First-principles data

Task: estimate the HSE06 result for a complex of a N substitutional on O and an O vacancy in o-hafnium oxide [Pca2$_{1}$] (charge 0, spin 1/2, on the O site with 3 Hf at a mean 2.10 Å and the O site with 4 Hf at a mean 2.18 Å, about C1 symmetry, nucleus: Hf with 6 O at 2.06 to 2.26 Å and 1 N at 2.14 Å, 6.39 Å from the atom with the most spin) (remark: hardly checked against measurements for such a metal; the electron may be partly the host's own; the orbital term is left out, and may be large; the isotropic part lacks core polarization).
Answer: isotropic ¹⁷⁷Hf hyperfine coupling a 26.4 MHz and axial ¹⁷⁷Hf hyperfine coupling b (A∥ = a + 2b) 0.87 MHz

Q: What does DD-PBE0 on HSE06 geometries give for a La substitutional on Hf in monoclinic HfZrO$_{4}$ (HZO) [Pc] (polar orthorhombic phase, Hf and Zr in alternate (001) planes, charge 0, spin 1/2, about C1 symmetry, nucleus: Hf with 7 O at 2.09 to 2.20 Å, 2.13 Å from the atom with the most spin) (remark: a lower, rearranged state exists; the defect's images may have set the spin's place; the isotropic part lacks core polarization)?
A: The isotropic ¹⁷⁷Hf hyperfine coupling a is -15.3 MHz and the axial ¹⁷⁷Hf hyperfine coupling b (A∥ = a + 2b) is -0.48 MHz.

Task: estimate the PBEsol on HSE06 geometries result for a Hf vacancy in zircon-type hafnium silicate (charge -1, spin 1/2, about C1 symmetry, nucleus: Hf with 8 O at 1.97 to 2.36 Å, 2.36 Å from the atom with the most spin) (remark: this charge is never the stable one; the isotropic part lacks core polarization).
Answer: isotropic ¹⁷⁷Hf hyperfine coupling a -10.3 MHz and axial ¹⁷⁷Hf hyperfine coupling b (A∥ = a + 2b) -0.43 MHz